1. BaNb$_2$Co$_2$As$_4$ in Amm2, no spin: DFT (r2SCAN) atomic volume 20.0 A^3/atom